Simulation summary

* Al5GaN2P3As in Cm: HSE06 (remark: doubtful: it includes the strain energy of another functional's geometry) mixing enthalpy with respect to Cm Ga6N2P3As and Cm Al6N2P3As 13.35 meV/atom